Calculated properties

ScF3 (100) facet at its site of sixfold coordination, top Sc atom (originally bonded to 6 F) carrying 3 Cl (the surface has 3 F fewer), 1.62 nm^2 surface supercell | r2SCAN+rVV10 (remark: a state may be metastable) | Bader charge of the Sc atom 2.17 e | total ligand charge from Bader analysis -2.10 e | outward atomic displacement of Sc -0.22 Å | shortest scandium–surface bond length 1.99 Å | number of remaining Sc–surface bonds 3
bare bixbyite Sc2O3(111), top Sc atom (originally bonded to 5 O) carrying 1 acac (the surface has 1 H on its O atoms), 1.67 nm² cell | r2SCAN+rVV10 (remark: a state may be metastable) | Bader charge of the Sc atom 2.12 e | total ligand charge from Bader analysis -0.82 e | outward atomic displacement of Sc 0.09 Å | shortest scandium–surface bond length 2.02 Å | number of remaining Sc–surface bonds 5